PBEsol+D3 run on Ga2S3 (gallium sesquisulfide) (Imm2), (100)-oriented surface, 3.6 Å thick film finished: electron affinity = 3.44 eV